* ceria (CeO$_2$), neutral F in an interstitial position, supercell size: 24 atoms: LAK total spin moment per cell 0.999 μB, highest spin moment of any atom 0.086 μB
* monoclinic AlGa$_3$In$_4$N$_8$ in Cm, No. 8, neutral Ga monovacancy (site 3 of 3), supercell size: 32 atoms: PBEsol (remark: doubtful: the moment doesn't fit the electron count, so bands are partly filled on this k-mesh) total spin moment per cell 2.814 μB, highest spin moment of any atom 0.516 μB
* cubic WO$_3$ in Pm$\bar{3}$m, No. 221, N substitutional on O, 16.7% N substitution: TPSS total spin moment per cell 1 μB, highest spin moment of any atom 0.603 μB
* rock-salt PbSe in Fm-3m, neutral Pb interstitial, 32-atom cell: optB86b-vdW total spin moment per cell 0.001 μB, highest spin moment of any atom 0.000 μB
* hexagonal Mo$_3$WTe$_8$ in P$\bar{6}$m2, No. 187, neutral Te monovacancy (site 4 of 4), supercell size: 36 atoms: r²SCAN total spin moment per cell 2 μB, highest spin moment of any atom 0.621 μB
* cubic PbTiBa$_2$O$_6$ in Fm$\bar{3}$m, No. 225, neutral Ba monovacancy, supercell size: 30 atoms: RPBE (remark: doubtful: the moment doesn't fit the electron count, so bands are partly filled on this k-mesh) total spin moment per cell 1.808 μB, highest spin moment of any atom 0.116 μB
* β-PbF$_2$, S substitutional on F, substitution level 1/16: RPBE total spin moment per cell 1 μB, highest spin moment of any atom 0.312 μB
* monoclinic GeSi$_2$N$_4$ in P2$_1$/m, No. 11, Al substitutional on Si (site 2 of 2), substitution level 1/8: AM05 (remark: doubtful: the moment doesn't fit the electron count, so bands are partly filled on this k-mesh) total spin moment per cell 0.657 μB, highest spin moment of any atom 0.200 μB
* rhombohedral GaIn$_3$Se$_2$S$_2$ in R3m, No. 160, Cl substitutional on Se (next to 3 In), substitution level 1/8: LDA (remark: doubtful: the moment doesn't fit the electron count, so bands are partly filled on this k-mesh) total spin moment per cell 0.649 μB, highest spin moment of any atom 0.104 μB
* orthorhombic NiMnF$_4$ in Cmmm, No. 65, Cu substitutional on Ni, substitution level 1/4: LDA total spin moment per cell 13 μB, highest spin moment of any atom 4.362 μB
* trigonal Mg$_6$S$_4$SeTe in P3m1, No. 156, P substitutional on S (site 2 of 4), substitution level 1/16: PBE (remark: doubtful) total spin moment per cell 0.471 μB, highest spin moment of any atom 0.061 μB
* AlGaO$_3$, Hg substitutional on Ga in a sheet, substitution level 1/7: r2SCAN+rVV10 total spin moment per cell 1 μB, highest spin moment of any atom 0.149 μB